DFT results

gaseous SO(OH)⁺, singlet, cation of: hydroxooxosulfur by ωB97X-D3(BJ) -> harmonic vibrational frequency of mode 1 of 6 (ascending order) 457 cm-1, harmonic vibrational frequency of mode 2 of 6 (ascending order) 610 cm-1, harmonic vibrational frequency of mode 3 of 6 (ascending order) 937 cm-1, harmonic vibrational frequency of mode 4 of 6 (ascending order) 1081 cm-1, harmonic vibrational frequency of mode 5 of 6 (ascending order) 1445 cm-1, harmonic vibrational frequency of mode 6 of 6 (ascending order) 3582 cm-1